compound, space group, case, functional, remark, result, experimental value
Ge4 Pd1 Pt3 Zr4, "Pm, #6", -, MACE-MPA-0 (machine-learned potential), -, Hill shear modulus 79.26 GPa; VRH Young's modulus 205.6 GPa; maximum phonon frequency at Γ (simulation cell) 232.5 1/cm; energy relative to the composition-weighted average of ZrPtGe and ZrPdGe in their Pnma forms -2.454 meV per atom; Poisson's ratio (Voigt–Reuss–Hill average) 0.297; aggregate compressional wave velocity VP 5.056 km s⁻¹, -
RuSn2, I4/mcm, "Ge substituting for Sn, 25% Ge", PBEsol+DMFT, -, largest lasting magnetic moment of any d shell in the paramagnetic regime 0.101 μB; max. d-shell μ_inst 1.461 μB, -
ordered Mg0.25Hg0.5Zn0.25Te, "P3m1, #156", "silver substituting for zinc, 1 of 4 replaced", PET-OMAD-S (machine-learned potential), -, substitution energy 0.87 eV, -
WCrFeAl, F-43m, "Si substituting for Al, 1 in 8", PBEsol+DMFT, -, largest lasting magnetic moment of any d shell in the paramagnetic regime 0.552 μB; max. d-shell μ_inst 1.914 μB, -
Cd1 Na1 S3 Sb1, "C2/c, #15", "neutral vacant sulfur site (6-fold site), calculated in a cell of 24 atoms", HSE, -, calculated maximum gap around the Fermi energy 1.288 eV; calculated occupied-unoccupied gap 1.288 eV, -
wurtzite InN, P63mc, "(10-10) surface, 12.3 Å film", PET-OMat-S (machine-learned potential), -, surface energy σ 1.19 J/m2, -
Pd6 Sn1 Te2(10-10) surface, "P-62m, #189", t_film = 19.3 Å, HSE, doubtful: it includes the strain energy of another functional's geometry, surface energy σ 0.63 J/m2, -
C2 Cr1 Mo2, "C2/m, #12", -, HSE12, -, magnetic moment per atom 0.42 Bohr magnetons per atom, -
Cs1 P3 Zn4, "P4/mmm, #123", "selenium substituting for phosphorus (8-fold site), 1 of 12 replaced", r²SCAN, -, lattice constant a 4.134 Å; unit cell dimension c 10.26 Å; mean dopant-site bond length (CN = 8) 2.736 Å; relative change in mean atomic volume 2.230 %, -
Ag1 Ir1 Sc2, "Fm-3m, #225", -, r²SCAN, -, lattice constant a 6.599 Å, -
Al2 Au1 Mg8(001) surface, "Immm, #71", t_film = 14.3 Å, BEEF-vdW, -, work function φ 4.10 eV, -
As1 Ga1 S1 Zn1, "R3m, #160", "indium substituting for gallium, 1 of 13 replaced", N12, doubtful: it includes the strain energy of another functional's geometry, substitution energy 0.67 eV, -
Cu1 Ni1 Ta1(11-20) surface, "P-6m2, #187", t_film = 6.2 Å, GGA-PBEsol, -, calculated E_gap 0.00 eV, -
ordered Mg0.625Zn0.375, "P63/mcm, #193", "tin substituting for magnesium (8-fold site), 1 of 20 replaced", GGA-PBEsol, -, density of states within about 0.4 eV of the Fermi energy 0.354 states/eV per atom, -
Ho1 I1 S1, "Pmmn, #59", -, rVV10+SOC, -, largest local magnetic moment (spin contribution) 3.619 μB; maximum magnitude of the site-projected orbital moment 1.723 μB, -
Cr1 Mn3 S6, "R-3, #148", -, HSE, -, density of states within about 0.4 eV of the Fermi energy 0.257 states/eV per atom; spin polarization near the Fermi level 99.99 %; largest local magnetic moment (spin contribution) 4.458 μB, -
B4 Co5 Ni7, "P1, #1", -, r²SCAN, "doubtful: the cells may differ in a second way, such as a distortion that only some of them made, so their differences needn't come from the stated change", average nearest-neighbor distance ⟨dNN⟩ 2.084 Å; mean bond length at the Ni site for 2-fold coordination 2.108 Å; mean bond length at the Co site for 2-fold coordination 2.131 Å, -
Mo13 V2, "P-1, #2", -, HSE12s, -, calculated E_gap 0.00 eV, -
Cu1 H1 O5 Se1 Tl1, "P21/m, #11", "aluminum substituting for thallium, 1 of 4 replaced", HSE, not the ground state, calculated occupied-unoccupied gap 1.377 eV; net spin magnetisation per cell 2 μB; largest local magnetic moment (spin contribution) 0.750 μB, -
Al2 Cu1 Pt1 Ru2, "Cmmm, #65", "neutral aluminum antisite on the copper site, calculated in a cell of 24 atoms", HSE, -, density of states within about 0.4 eV of the Fermi energy 0.420 states/eV per atom, -
Ag1 Al8 Au1 Ni2 Sr4, "Cm, #8", -, r²SCAN, -, V/N 22.2 A^3/atom, -
Ni4 Pd1, "C2/m, #12", -, rMS-RPBEl, -, density of states within about 0.2 eV of the Fermi energy 1.250 states/eV per atom; spin polarization near the Fermi level -76.20 %; largest local magnetic moment (spin contribution) 0.774 μB, -
2H-ScCuO2, P63/mmc, -, HSE12s, -, calculated maximum gap around the Fermi energy 3.972 eV; calculated occupied-unoccupied gap 3.972 eV, ScCuO2 (phase not stated): optical gap 3.3 eV
AgCu5, P4/mmm, "(110) surface, 5.6 Å film", GGA-PBEsol, -, calculated E_gap 0.00 eV, -